First-principles data

* CdI2-type ferrous iodide, 2D sheet, 4 layers: r²SCAN+rVV10 calculated electronic band gap 0.00 eV
* As5 Ga2 In4 P1 (Cm, no. 8): rSCAN calculated electronic band gap 0.33 eV
* rock-salt tin monoselenide, (001) facet, 6.0 Å film: WC calculated electronic band gap 0.86 eV [experimental value: bulk SnSe (phase not stated): band gap = 0.9 eV (indirect, bulk)]
* Ag1 Cu2 Sn1 (Ama2, no. 40): DFT-PBE calculated electronic band gap 0.00 eV